LDA run on IrAgCu2Al4 (#156) finished: density of states within about 0.4 eV of the Fermi level = 0.239 states/eV per atom